Simulation summary

Q: What does DD-PBE0 give for hydrogen interstitial (H_i) in amorphous SnO2 (remark: a learned potential made the glass; not checked against measurements; some of its traps are shallow in r2SCAN, and may ionise in a larger cell)?
A: The standard deviation over samples of the transition level (+1/-1, between each charge's most stable site) is 0.14 eV.